Computed values

With DFT-LDA, we obtain for Mg and Hf co-doped wurtzite GaN (4.17% and 4.17% of cation sites, respectively) (stress-free, one quasi-random Ga44Mg2Hf2N48 cell) (remark: not checked against measurements) an electromechanical coupling kt² of 2.5 %.
Calculations on In-doped wurtzite AlN with In on 8.33% of cation sites ((0001) film at -2% biaxial strain, one quasi-random Al44In4N48 cell) with DFT-LDA (remark: the same calculation in r2SCAN+rVV10 missed its lab check) yield an electromechanical coupling kt² of 4.0 %.